We ran r2SCAN meta-GGA on an O atom (bonded to 1 In, 1 Ga and 1 Zn; 2.74 Å from the defect) at interstitial H (charge -1; as H on metal; nearest metals Zn at 1.6 Å, Zn at 1.7 Å, Zn at 3.0 Å, Ga at 3.1 Å and Zn at 3.2 Å) in InGaZnO₄ in the amorphous phase (remark: not checked against measurements; a learned potential made the glass; usually not the lowest form at this charge; without the cell's charged background, about 0.2 eV higher per unit of positive charge; with the core hole its sign may differ) and found that its initial-state O 1s core-level binding energy shift relative to the O average in the defect-free film is -0.55 eV and its initial-state O 1s core-level binding energy shift relative to the same atom in the defect-free structure is -0.36 eV.